## freestanding (100)-oriented tetragonal HfO2 (P42/nmc) thin film with a thickness of 8 cation layers, indexed on a 3.6 × 3.6 × 5.2 Å cell, with 1 × (3 O replaced by 2 N) on each face per 37 Å² cell
r²SCAN+rVV10 results
remark: not checked against measurements; it may have no barrier to the lower form; only metastable
γ_surf (mean of both faces, relative to the crystal and free NH3 and H2O at 0 K): 3.91 J/m²
energy with respect to the bulk monoclinic (P21/c) phase and isolated NH3 and H2O molecules at 0 K: 1248.7 meV per cation
energy relative to the most stable structure found for this film: 26 meV per cation
absolute electrostatic potential energy difference between the vacuum regions on either side of the slab: 0.00 eV